Calculated properties

crystal  space group  case  functional  remark  highest zone-center phonon [cm⁻¹]
BaSrAg$_{2}$P$_{2}$  P$\bar{3}$m1  (0001) in-plane biaxial strain of -1.2%  N12  without LO-TO splitting  261